Q: What does r²SCAN with semicore states give for an O atom (bonded to 2 In and 2 Zn at 2.05 to 2.15 Å) in low-density a-InGaZnO4 (ρ = 5.53 g/cm³) (defect-free, quenched sample 5) (remark: such values missed their lab check; a learned potential made the glass)?
A: The ¹⁷O quadrupolar coupling constant C_Q is 1.93 MHz.